According to r2SCAN, an O atom (bonded to 2 In, 1 Ga and 1 Zn at 1.98 to 2.44 Å) in amorphous phase of InGaZnO4 (3 K/ps quench) (pristine, quenched model 4) (remark: such values missed their lab check; a learned potential made the glass) has a quadrupole coupling C_Q of ¹⁷O of 2.56 MHz and a field-gradient asymmetry η of 0.72.